DFT results

Q: What does r2SCAN+rVV10 give for Sn3Se4Te2 (P-3m1, #164)?
A: The density is 6.045 g/cc, the mean nearest-neighbor separation is 2.779 Å, the unit-cell edge length a is 3.917 Å, the c lattice constant is 19.16 Å and the average Sn-site bond length (6 nearest neighbors) is 2.797 Å.

Q: What does r2SCAN meta-GGA give for ZrHfRu2 (P4/mmm)?
A: The density is 11.46 g/cc, the mean nearest-neighbor separation is 2.806 Å, the unit-cell edge length a is 3.245 Å, the c lattice constant is 6.493 Å and the average Hf-site bond length (8 nearest neighbors) is 2.801 Å.